Calculated properties

## Zr in place of Hf at the 180° domain wall on (110) in polar orthorhombic (Pca21) HfO2, with the tetragonal pattern reversed and the polar layers in register, charge 0, defect at (0, 0, 0) of the non-polar parent's cell, one defect per 73 Å² of wall, wall moving with oxygen crossing the cation plane
PBEsol on r2SCAN+rVV10 geometries results
remark: not checked against measurements; depends on the cell's width
easier-direction activation barrier for a domain-wall step across the defect: 0.257 eV
ΔE‡ of the domain-wall step through the defect, harder direction: 0.260 eV
highest overall energy barrier for domain-wall motion past the defect in the easier direction: 0.279 eV
E_a for domain-wall motion past the defect (overall, hard direction): 0.279 eV
barrier to domain-wall motion in the defect-free reference, same wall area: 0.276 eV

## wurtzite AlN with Si on an Al site and C on an N site, paired, at the 180° domain wall on (11-20), armchair inversion domain boundary, charge state 0, defect pair at (0.333, 0.667, 0) and (0.333, 0.667, -0.5) in the nonpolar parent cell, wall area 107 Å² per pair, wall kept planar during motion
r2SCAN+rVV10 results
remark: not checked against measurements
easier-direction activation barrier for a domain-wall step across the defect: 1.360 eV
ΔE‡ of the domain-wall step through the defect, harder direction: 2.085 eV
highest overall energy barrier for domain-wall motion past the defect in the easier direction: 2.083 eV
E_a for domain-wall motion past the defect (overall, hard direction): 2.840 eV
barrier to domain-wall motion in the defect-free reference, same wall area: 2.042 eV

## La_Al at the 180° (10-10) domain wall in wurtzite AlN, zigzag inversion domain wall IDB*, defect charge 0, one defect in every 185 Å² of wall plane, wall held planar throughout its motion
LDA on r2SCAN+rVV10 geometries results
remark: not checked against measurements; the path didn't fully converge
easier-direction activation barrier for a domain-wall step across the defect: 5.725 eV
ΔE‡ of the domain-wall step through the defect, harder direction: 5.863 eV
highest overall energy barrier for domain-wall motion past the defect in the easier direction: 5.867 eV
E_a for domain-wall motion past the defect (overall, hard direction): 5.928 eV